Relaxed structures from a DFT study of these cases:
- an O vacancy with added F near the interface of orthorhombic HfO2(100) on amorphous SiO2
- an O vacancy near the interface of orthorhombic HfO2(100) on amorphous SiO2

They can include metastable forms and reference structures, such as a clean host or a free molecule. Learned potentials proposed many of the starting structures, and made any amorphous part.

A periodic cell (FHf50O174Si37, net moment 1 μB), relaxed in HSE06:
262
Lattice="11.2608 0 0 0.0512 11.2991 0 0 0 25.829" pbc="T T T"
O 9.669 7.967 0.046
O 2.879 6.006 0.085
O 11.226 10.181 0.118
O 6.741 1.076 0.154
O 4.992 7.632 0.219
O 9.298 1.91 0.315
O 0.385 6.775 0.282
O 7.27 8.852 0.257
O 4.865 4.129 0.432
O 2.513 10.946 0.525
Hf 2.417 1.848 0.974
Hf 9.091 4.127 0.96
Hf 1.108 4.973 0.962
Hf 3.601 9.293 1.129
Hf 11.273 8.526 1.25
Hf 4.616 5.871 1.259
Hf 6.823 10.683 1.266
Hf 5.894 2.787 1.365
Hf 8.191 7.372 1.404
Hf 10.435 0.592 1.456
O 4.236 1.605 1.813
O 8.77 10.701 1.767
O 10.882 3.718 1.858
O 6.553 6.163 1.877
O 1.891 8.428 1.91
O 7.679 3.319 2.43
O 2.019 3.385 2.449
O 5.33 10.054 2.413
O 0.953 1.084 2.479
O 3.186 5.558 2.612
O 8.858 5.586 2.576
O 4.182 7.854 2.65
O 9.87 7.893 2.579
O 6.478 1.01 2.724
O 10.997 10.177 2.707
O 0.711 6.157 2.928
O 5.294 3.992 3.041
O 7.477 8.632 2.988
O 9.777 1.622 3.12
O 3.045 10.66 3.093
Hf 4.61 0.512 3.623
Hf 0.264 2.828 3.617
Hf 7.033 5.086 3.643
Hf 2.433 7.294 3.615
Hf 9.24 9.648 3.726
Hf 7.928 1.802 4.021
Hf 3.424 4.051 4.001
Hf 10.264 6.27 4.023
Hf 5.646 8.55 3.974
Hf 1.271 10.826 3.997
O 3.492 1.962 4.475
O 10.308 4.217 4.526
O 5.812 6.493 4.488
O 1.254 8.734 4.511
O 8.073 11.051 4.538
O 0.512 1.276 5.033
O 5.059 10.306 5.034
O 7.277 3.546 5.055
O 2.75 5.788 5.092
O 9.536 8.062 5.06
O 1.673 3.527 5.211
O 8.438 5.794 5.202
O 3.929 8.04 5.241
O 6.154 1.285 5.304
O 10.678 10.324 5.262
O 4.656 4.238 5.718
O 0.181 6.497 5.723
O 6.934 8.783 5.684
O 2.454 11.037 5.742
O 9.13 2.01 5.759
Hf 2.295 1.784 6.271
Hf 9.068 4.057 6.284
Hf 4.558 6.306 6.264
Hf 0.076 8.583 6.261
Hf 6.827 10.843 6.276
Hf 10.323 0.614 6.606
Hf 1.356 5.095 6.645
Hf 8.086 7.381 6.59
Hf 3.639 9.625 6.609
Hf 5.829 2.856 6.652
O 6.399 6.187 7.108
O 1.916 8.506 7.133
O 4.113 1.72 7.191
O 10.897 3.942 7.167
O 8.641 10.771 7.171
O 0.829 1.117 7.587
O 9.865 7.909 7.633
O 5.398 10.183 7.648
O 7.605 3.408 7.703
O 3.139 5.625 7.667
O 8.747 5.644 7.816
O 4.265 7.923 7.835
O 10.997 10.153 7.8
O 6.498 1.134 7.942
O 1.984 3.358 7.908
O 0.765 6.216 8.337
O 7.501 8.505 8.329
O 9.739 1.721 8.418
O 5.237 3.924 8.412
O 3.074 10.754 8.37
Hf 4.724 0.614 8.939
Hf 0.185 2.847 8.926
Hf 6.921 5.175 8.89
Hf 2.497 7.375 8.855
Hf 9.195 9.674 8.859
Hf 1.221 10.755 9.131
Hf 10.171 6.37 9.168
Hf 7.899 1.893 9.326
Hf 3.415 3.992 9.329
Hf 5.678 8.646 9.275
O 1.204 8.701 9.64
O 5.673 6.552 9.67
O 10.28 4.305 9.821
O 8.245 11.191 9.947
O 3.519 1.927 9.975
O 0.629 1.191 10.083
O 2.718 5.782 10.227
O 9.56 8.109 10.215
O 5.132 10.405 10.239
O 10.667 10.31 10.328
O 7.271 3.674 10.381
O 8.378 5.923 10.37
O 3.865 8.139 10.499
O 6.157 1.421 10.586
O 1.596 3.496 10.596
O 6.969 8.895 10.944
O 4.636 4.265 11.027
O 11.26 6.514 11
O 9.098 2.172 11.131
O 2.249 10.784 11.088
Hf 4.437 6.352 11.409
Hf 0.127 8.606 11.413
Hf 2.159 1.517 11.487
Hf 9.002 4.23 11.471
Hf 9.935 0.378 11.64
Hf 6.707 10.897 11.643
Hf 1.218 5.211 11.821
Hf 8.198 7.506 11.815
Hf 5.883 3.007 12.071
O 6.356 6.312 12.127
O 1.821 8.184 12.266
Hf 3.345 9.448 12.262
O 10.801 3.935 12.503
O 0.276 1.438 12.572
O 8.434 11.014 12.564
O 3.002 5.738 12.789
O 3.46 0.946 12.924
O 9.858 8.135 12.854
O 10.961 10.261 12.893
O 8.749 5.756 12.951
O 6.073 1.227 13.087
O 4.596 7.685 13.122
O 5.173 10.317 13.051
O 1.88 3.22 13.235
O 7.441 3.76 13.184
Si 0.269 2.814 13.393
O 4.516 3.356 13.54
Si 6.075 7.174 13.538
O 7.267 8.209 13.524
Si 4.779 0.472 13.745
O 0.798 5.786 13.74
Si 10.306 9.237 13.978
Si 7.78 5.109 14.104
O 2.721 9.808 14.134
Si 3.15 3.443 14.349
Si 2.278 6.048 14.276
O 6.441 5.95 14.578
O 10.983 2.577 14.842
O 0.316 8.67 14.782
O 2.88 4.818 15.139
O 2.558 7.367 15.126
Si 1.897 8.844 15.106
O 9.19 9.613 15.085
O 4.758 0.639 15.371
O 2.833 2.28 15.433
O 8.66 4.949 15.44
O 0.421 0.273 16.096
Si 11.026 1.736 16.219
Si 4.086 1.792 16.325
O 9.43 7.347 16.348
O 5.007 3.137 16.456
O 9.478 1.53 16.627
Si 9.168 8.932 16.57
O 1.834 9.405 16.637
Si 9.357 5.769 16.661
O 10.762 5.043 16.989
Si 0.612 10.321 17.133
O 7.436 3.085 17.223
O 0.54 2.671 17.277
O 10.437 9.596 17.349
O 7.756 9.17 17.378
Si 5.984 3.615 17.65
O 3.678 1.379 17.843
Si 8.632 2.208 17.823
O 6.043 5.198 18.017
O 8.576 5.611 18.05
Si 11.028 3.852 18.075
O 1.133 10.98 18.546
O 9.647 3.184 18.622
O 7.972 1.038 18.701
Si 7.014 8.938 18.833
Si 7.261 5.835 18.915
O 5.497 2.843 18.979
O 5.397 9.082 19.118
O 7.232 7.401 19.228
Si 4.236 1.895 19.297
O 0.639 4.433 19.271
O 1.327 6.974 19.623
F 0.386 1.627 19.791
O 0.505 9.468 19.82
Si 8.398 0.1 19.94
O 7.688 9.981 19.861
O 10.002 11.129 19.919
Si 0.272 0.029 19.973
O 4.761 0.622 20.115
O 3.247 2.68 20.326
O 7.356 5.067 20.323
Si 1.17 5.51 20.307
O 3.045 8.833 20.401
Si 1.516 8.341 20.463
Si 4.661 8.843 20.563
O 2.627 5.129 20.852
O 8.055 0.89 21.284
O 5.035 4.3 21.275
O 5.144 7.486 21.307
Si 3.498 3.901 21.394
O 0.999 11.259 21.424
Si 6.553 4.625 21.646
O 0.19 5.638 21.593
Si 4.727 0.24 21.689
O 5.076 9.965 21.656
O 0.845 8.129 21.928
O 7.27 3.298 22.205
O 3.308 0.527 22.337
Si 7.29 1.706 22.407
O 5.799 1.103 22.528
Si 1.744 0.526 22.667
O 6.503 5.814 22.749
Si 0.397 6.77 22.738
Si 5.469 7.06 22.839
O 3.197 3.669 22.974
O 1.332 1.999 23.203
O 4.116 6.716 23.629
O 1.626 6.464 23.713
O 10.333 6.794 23.654
O 6.183 8.249 23.706
O 8.124 1.458 23.773
O 1.475 10.746 23.825
Si 2.438 2.808 24.117
Si 2.847 7.017 24.62
O 3.306 1.757 24.964
Si 10.159 6.442 25.245
O 2.735 8.52 25.191
Si 5.895 8.682 25.219
Si 7.932 1.931 25.274
Si 1.228 11.015 25.358
O 1.827 3.562 25.48
O 10.647 4.803 25.514
O 7.43 3.422 25.639
O 5.228 10.1 25.634
O 0.615 1.187 25.798
O 8.609 5.892 25.797

A periodic cell (FHf50O174Si37, charge -1), relaxed in HSE06:
262
Lattice="11.2608 0 0 0.0512 11.2991 0 0 0 25.829" pbc="T T T"
O 9.652 7.963 0.021
O 2.859 6.008 0.076
O 11.194 10.196 0.101
O 6.717 1.087 0.156
O 4.971 7.651 0.23
O 9.274 1.917 0.324
O 0.359 6.766 0.273
O 7.258 8.855 0.273
O 4.854 4.14 0.433
O 2.48 10.941 0.459
Hf 2.402 1.844 0.946
Hf 9.074 4.125 0.95
Hf 1.089 4.956 0.915
Hf 3.575 9.296 1.091
Hf 4.597 5.885 1.247
Hf 11.255 8.531 1.218
Hf 6.806 10.69 1.254
Hf 10.424 0.595 1.441
Hf 5.877 2.791 1.358
Hf 8.185 7.369 1.395
O 4.22 1.607 1.804
O 10.866 3.722 1.848
O 8.752 10.707 1.763
O 6.537 6.167 1.87
O 1.87 8.434 1.892
O 7.664 3.325 2.424
O 2.009 3.393 2.428
O 5.315 10.061 2.4
O 0.934 1.09 2.465
O 3.193 5.568 2.619
O 8.844 5.59 2.573
O 4.159 7.873 2.643
O 9.864 7.898 2.561
O 6.463 1.016 2.723
O 10.985 10.179 2.694
O 0.705 6.16 2.929
O 5.286 3.982 3.047
O 7.469 8.627 2.99
O 9.765 1.627 3.115
O 3.022 10.678 3.067
Hf 4.59 0.518 3.608
Hf 0.254 2.837 3.602
Hf 7.017 5.093 3.636
Hf 2.413 7.3 3.601
Hf 9.227 9.654 3.712
Hf 7.917 1.809 4.013
Hf 3.413 4.059 3.994
Hf 10.256 6.276 4.012
Hf 5.63 8.557 3.961
Hf 1.255 10.835 3.984
O 3.478 1.97 4.466
O 10.296 4.223 4.519
O 5.797 6.5 4.481
O 1.246 8.746 4.506
O 8.063 11.058 4.53
O 0.502 1.286 5.023
O 9.526 8.07 5.049
O 5.046 10.315 5.019
O 7.267 3.555 5.051
O 2.737 5.801 5.091
O 1.662 3.538 5.203
O 8.426 5.803 5.198
O 3.921 8.05 5.239
O 6.146 1.294 5.304
O 10.666 10.334 5.255
O 4.643 4.248 5.716
O 0.167 6.507 5.719
O 6.92 8.792 5.678
O 2.444 11.047 5.73
O 9.119 2.021 5.755
Hf 2.283 1.795 6.263
Hf 9.057 4.068 6.278
Hf 4.544 6.318 6.26
Hf 0.064 8.594 6.255
Hf 6.816 10.851 6.267
Hf 10.312 0.625 6.6
Hf 5.82 2.867 6.648
Hf 1.347 5.108 6.641
Hf 8.075 7.392 6.583
Hf 3.627 9.637 6.601
O 6.386 6.201 7.104
O 1.903 8.52 7.13
O 4.101 1.732 7.18
O 10.888 3.955 7.159
O 8.629 10.784 7.164
O 0.818 1.131 7.579
O 9.852 7.923 7.625
O 5.383 10.198 7.634
O 7.595 3.422 7.699
O 3.128 5.641 7.668
O 8.733 5.659 7.813
O 4.252 7.939 7.834
O 10.985 10.168 7.799
O 6.487 1.151 7.941
O 1.974 3.373 7.903
O 0.755 6.231 8.334
O 7.489 8.521 8.322
O 9.729 1.734 8.414
O 5.225 3.935 8.411
O 3.061 10.768 8.366
Hf 4.713 0.632 8.932
Hf 0.174 2.863 8.923
Hf 6.909 5.187 8.889
Hf 2.486 7.394 8.858
Hf 9.181 9.691 8.857
Hf 1.211 10.768 9.133
Hf 10.16 6.383 9.165
Hf 7.89 1.907 9.329
Hf 3.402 4.01 9.332
Hf 5.668 8.66 9.273
O 1.189 8.717 9.64
O 5.664 6.566 9.669
O 10.259 4.317 9.806
O 8.229 11.206 9.937
O 3.508 1.943 9.97
O 0.627 1.208 10.076
O 2.709 5.803 10.23
O 9.547 8.124 10.208
O 5.137 10.425 10.218
O 10.653 10.331 10.329
O 7.261 3.69 10.38
O 8.367 5.937 10.37
O 3.858 8.158 10.503
O 6.147 1.44 10.589
O 1.589 3.52 10.591
O 6.959 8.91 10.939
O 4.621 4.282 11.028
O 11.243 6.525 10.997
O 9.093 2.189 11.13
O 2.238 10.798 11.099
Hf 4.423 6.373 11.415
Hf 0.102 8.623 11.418
Hf 2.151 1.535 11.489
Hf 8.994 4.247 11.473
Hf 6.687 10.914 11.64
Hf 9.929 0.395 11.653
Hf 1.216 5.242 11.834
Hf 8.183 7.518 11.817
Hf 5.873 3.027 12.082
O 6.34 6.322 12.13
O 1.798 8.183 12.258
Hf 3.308 9.454 12.305
O 10.808 3.962 12.476
O 0.276 1.465 12.565
O 8.414 11.041 12.556
O 2.991 5.781 12.805
O 9.841 8.147 12.846
O 3.447 0.975 12.928
O 10.932 10.268 12.896
O 8.739 5.768 12.959
O 5.149 10.336 13.043
O 6.054 1.244 13.092
O 4.586 7.701 13.136
O 1.883 3.251 13.234
O 7.438 3.773 13.184
Si 0.267 2.847 13.385
O 4.518 3.396 13.548
Si 6.065 7.182 13.544
O 7.249 8.224 13.514
O 0.789 5.811 13.748
Si 4.761 0.488 13.751
Si 10.279 9.243 13.993
Si 7.782 5.113 14.121
O 2.683 9.816 14.157
Si 2.261 6.095 14.3
Si 3.15 3.48 14.36
O 6.442 5.963 14.582
O 10.957 2.642 14.819
O 0.289 8.667 14.781
O 2.881 4.858 15.144
O 9.125 9.578 15.065
O 2.516 7.411 15.169
Si 1.845 8.897 15.178
O 4.731 0.631 15.374
O 2.852 2.317 15.44
O 8.651 4.932 15.458
O 0.349 0.255 15.879
Si 11.04 1.731 16.168
Si 4.074 1.782 16.35
O 9.383 7.335 16.365
O 5.048 3.081 16.517
O 9.495 1.558 16.585
Si 9.117 8.928 16.574
Si 9.358 5.757 16.685
O 1.755 9.512 16.679
O 10.787 5.072 16.993
Si 0.508 10.458 17.134
O 0.578 2.687 17.197
O 10.367 9.631 17.307
O 7.451 2.927 17.378
O 7.697 9.147 17.379
O 3.631 1.35 17.85
Si 6.009 3.496 17.753
Si 8.743 2.127 17.89
Si 11.086 3.845 18.04
O 6.059 5.08 18.106
O 8.575 5.549 18.061
O 0.643 0.169 18.355
O 9.715 3.196 18.605
O 8.301 0.871 18.767
Si 6.97 8.89 18.843
Si 7.28 5.779 18.955
O 5.48 2.702 19.051
O 5.349 8.968 19.127
O 0.723 4.364 19.247
O 7.243 7.351 19.209
Si 4.169 1.807 19.333
O 1.265 6.922 19.59
O 0.818 9.503 19.609
O 7.571 9.952 19.884
Si 0.283 11.125 19.936
Si 8.586 11.205 20.04
O 4.613 0.5 20.138
F 11.032 1.418 20.149
O 10.018 10.568 20.223
Si 1.188 5.476 20.288
O 3.218 2.643 20.36
O 7.399 5.055 20.386
Si 1.475 8.326 20.398
O 3.078 8.567 20.533
Si 4.663 8.712 20.597
O 2.663 5.125 20.833
O 1.315 11.256 21.217
O 8.169 0.815 21.311
O 5.058 4.25 21.268
O 5.276 7.39 21.328
Si 3.509 3.889 21.386
O 0.22 5.56 21.595
Si 4.726 0.133 21.712
Si 6.572 4.56 21.676
O 5.071 9.86 21.674
O 0.764 8.095 21.868
O 7.288 3.218 22.195
Si 7.342 1.623 22.38
O 3.402 0.459 22.527
O 5.864 0.999 22.459
Si 1.795 0.488 22.591
Si 0.383 6.751 22.689
O 6.503 5.701 22.835
Si 5.511 6.985 22.869
O 3.215 3.683 22.975
O 1.382 1.965 23.153
O 4.127 6.703 23.641
O 10.322 6.758 23.63
O 1.61 6.471 23.695
O 6.229 8.177 23.738
O 8.127 1.413 23.79
O 1.358 10.751 23.753
Si 2.447 2.792 24.083
Si 2.832 7.009 24.592
O 3.325 1.784 24.978
Si 10.143 6.434 25.217
O 2.721 8.513 25.171
Si 5.896 8.674 25.216
Si 7.914 1.929 25.267
Si 1.183 11.026 25.295
O 1.801 3.552 25.443
O 10.624 4.791 25.496
O 7.413 3.423 25.627
O 5.228 10.099 25.608
O 0.592 1.197 25.775
O 8.595 5.889 25.793

A periodic cell (FHf50O174Si37, charge -1), relaxed in HSE06:
262
Lattice="11.2608 0 0 0.0512 11.2991 0 0 0 25.829" pbc="T T T"
O 2.856 6.035 -0.002
O 9.677 7.981 0.016
O 11.217 10.192 0.119
O 6.743 1.101 0.152
O 0.404 6.802 0.214
O 4.996 7.675 0.215
O 7.281 8.871 0.244
O 9.302 1.93 0.301
O 4.864 4.15 0.417
O 2.501 10.96 0.46
Hf 2.413 1.853 0.95
Hf 9.097 4.153 0.921
Hf 1.111 4.995 0.904
Hf 3.606 9.325 1.101
Hf 4.599 5.906 1.202
Hf 11.277 8.524 1.233
Hf 6.826 10.7 1.248
Hf 5.894 2.805 1.348
Hf 10.435 0.602 1.437
Hf 8.195 7.377 1.373
O 4.237 1.62 1.794
O 10.886 3.753 1.825
O 6.543 6.168 1.843
O 8.769 10.72 1.757
O 1.901 8.45 1.881
O 7.683 3.338 2.403
O 2.02 3.397 2.429
O 5.333 10.072 2.392
O 0.949 1.096 2.452
O 3.184 5.574 2.565
O 8.855 5.604 2.552
O 4.183 7.875 2.637
O 9.865 7.907 2.556
O 6.479 1.029 2.717
O 10.997 10.186 2.701
O 0.707 6.199 2.89
O 5.3 3.989 3.038
O 7.48 8.64 2.971
O 9.781 1.648 3.099
O 3.042 10.69 3.057
Hf 4.611 0.53 3.608
Hf 0.267 2.847 3.591
Hf 7.03 5.101 3.62
Hf 2.436 7.311 3.593
Hf 9.241 9.657 3.714
Hf 7.933 1.822 4.006
Hf 3.428 4.069 3.976
Hf 10.266 6.286 4.008
Hf 5.651 8.563 3.959
Hf 1.274 10.841 3.983
O 3.498 1.984 4.456
O 10.316 4.237 4.507
O 5.818 6.506 4.473
O 1.271 8.752 4.503
O 8.087 11.071 4.526
O 0.52 1.293 5.004
O 7.286 3.565 5.038
O 9.547 8.074 5.048
O 5.068 10.322 5.01
O 2.76 5.805 5.064
O 1.678 3.547 5.198
O 8.446 5.81 5.193
O 3.94 8.056 5.237
O 6.166 1.303 5.299
O 10.688 10.336 5.26
O 9.14 2.03 5.747
O 4.659 4.255 5.708
O 0.194 6.513 5.705
O 6.948 8.797 5.67
O 2.47 11.055 5.721
Hf 2.299 1.803 6.258
Hf 9.073 4.074 6.279
Hf 4.564 6.32 6.259
Hf 0.083 8.597 6.259
Hf 6.836 10.858 6.267
Hf 10.327 0.628 6.601
Hf 5.834 2.875 6.647
Hf 1.362 5.111 6.641
Hf 8.092 7.395 6.591
Hf 3.646 9.641 6.602
O 6.405 6.203 7.104
O 1.917 8.535 7.142
O 4.12 1.736 7.174
O 10.903 3.961 7.16
O 8.646 10.783 7.169
O 0.831 1.136 7.555
O 9.874 7.921 7.63
O 5.402 10.2 7.622
O 7.611 3.427 7.694
O 3.141 5.649 7.657
O 8.753 5.66 7.823
O 4.269 7.941 7.834
O 11 10.169 7.808
O 6.51 1.152 7.937
O 1.995 3.376 7.904
O 0.768 6.228 8.336
O 7.507 8.519 8.325
O 9.748 1.737 8.415
O 5.24 3.937 8.412
O 3.083 10.772 8.367
Hf 4.737 0.634 8.928
Hf 0.201 2.854 8.923
Hf 6.927 5.188 8.901
Hf 2.507 7.389 8.871
Hf 9.202 9.684 8.866
Hf 1.238 10.736 9.141
Hf 10.18 6.377 9.187
Hf 7.91 1.903 9.334
Hf 3.419 4.006 9.346
Hf 5.681 8.653 9.282
O 5.676 6.56 9.674
O 1.194 8.692 9.658
O 10.291 4.306 9.835
O 8.257 11.202 9.949
O 0.684 1.194 10.04
O 3.542 1.943 9.98
O 2.717 5.795 10.236
O 9.566 8.119 10.224
O 5.175 10.428 10.201
O 10.674 10.323 10.347
O 7.286 3.685 10.383
O 8.387 5.929 10.388
O 3.871 8.158 10.508
O 6.169 1.438 10.588
O 1.602 3.505 10.602
O 6.977 8.899 10.947
O 4.64 4.287 11.034
O 11.253 6.505 11.029
O 9.107 2.174 11.138
O 2.246 10.77 11.113
Hf 4.421 6.383 11.426
Hf 0.113 8.613 11.449
Hf 2.171 1.51 11.484
Hf 9.018 4.23 11.493
Hf 6.694 10.899 11.643
Hf 9.923 0.369 11.668
Hf 8.202 7.514 11.842
Hf 1.213 5.205 11.87
Hf 5.884 3.021 12.077
O 6.341 6.334 12.137
O 1.804 8.18 12.295
Hf 3.286 9.463 12.411
O 0.298 1.438 12.51
O 10.796 3.908 12.57
O 8.413 11.02 12.573
O 2.99 5.774 12.814
O 3.443 0.904 12.942
O 9.859 8.145 12.883
O 10.946 10.262 12.931
O 8.745 5.759 12.972
O 6.057 1.234 13.084
O 5.176 10.313 13.061
O 1.893 3.219 13.241
O 7.439 3.766 13.19
O 4.584 7.701 13.16
Si 0.29 2.761 13.424
O 4.513 3.357 13.538
O 7.26 8.218 13.534
Si 6.069 7.183 13.557
Si 4.78 0.469 13.759
O 0.797 5.789 13.774
Si 10.313 9.235 14.044
Si 7.78 5.106 14.129
Si 2.27 6.089 14.323
O 2.681 9.803 14.26
Si 3.155 3.456 14.366
O 6.439 5.953 14.586
O 0.307 8.649 14.839
O 11.092 2.373 14.855
O 2.897 4.837 15.147
O 9.164 9.586 15.118
O 2.521 7.393 15.202
Si 1.842 8.889 15.307
O 4.755 0.61 15.381
O 2.86 2.287 15.443
O 8.644 4.921 15.469
O 0.478 0.061 16.226
Si 11.144 1.532 16.271
Si 4.08 1.752 16.349
O 9.401 7.324 16.37
O 5.04 3.063 16.506
O 9.548 1.451 16.572
Si 9.141 8.921 16.618
Si 9.38 5.747 16.678
O 1.79 9.376 16.841
O 10.803 5.034 16.954
O 0.61 2.642 17.22
O 7.455 2.85 17.292
O 7.673 9.106 17.362
O 10.306 9.596 17.474
Si 0.583 10.23 17.639
Si 6.04 3.461 17.711
Si 8.75 2.061 17.814
O 3.662 1.32 17.86
Si 11.083 3.807 18.001
O 6.116 5.042 18.057
O 8.631 5.539 18.08
O 9.703 3.138 18.543
O 0.503 0.337 18.591
O 8.291 0.833 18.741
Si 6.989 8.851 18.828
Si 7.308 5.74 18.937
O 5.521 2.697 19.034
O 5.382 9.012 19.124
O 0.871 9.386 19.149
O 0.668 4.327 19.25
O 7.207 7.307 19.203
Si 4.216 1.8 19.328
O 1.351 6.848 19.471
O 7.695 9.848 19.885
Si 8.527 11.213 20.044
Si 0.07 0.372 20.127
Si 1.47 8.326 20.141
O 4.684 0.516 20.159
Si 1.182 5.455 20.247
O 3.244 2.617 20.353
O 7.411 5.01 20.368
O 3.048 8.654 20.421
O 10.039 10.824 20.387
F 10.983 1.877 20.489
Si 4.638 8.74 20.56
O 2.634 5.079 20.825
O 1.179 0.007 21.227
O 5.048 4.272 21.245
O 7.974 0.823 21.261
O 5.212 7.407 21.297
Si 3.511 3.874 21.377
O 0.214 5.641 21.542
O 0.67 8.186 21.597
Si 4.724 0.13 21.73
Si 6.561 4.574 21.662
O 5.059 9.858 21.669
O 7.233 3.229 22.234
Si 7.268 1.636 22.412
O 3.359 0.417 22.487
Si 1.774 0.488 22.621
O 5.795 1.007 22.562
Si 0.373 6.898 22.565
O 6.51 5.746 22.786
Si 5.506 7.021 22.837
O 3.225 3.669 22.967
O 1.377 1.97 23.16
O 1.635 6.716 23.549
O 4.147 6.721 23.635
O 10.355 6.851 23.58
O 6.228 8.214 23.705
O 8.131 1.412 23.773
O 1.339 10.739 23.758
Si 2.454 2.798 24.089
Si 2.839 7.083 24.547
O 3.326 1.776 24.965
Si 10.175 6.477 25.167
O 2.769 8.572 25.165
Si 5.912 8.699 25.194
Si 7.938 1.939 25.255
Si 1.199 11.023 25.31
O 1.819 3.563 25.443
O 10.653 4.832 25.462
O 7.437 3.436 25.605
O 5.253 10.125 25.601
O 0.604 1.198 25.766
O 8.62 5.914 25.752
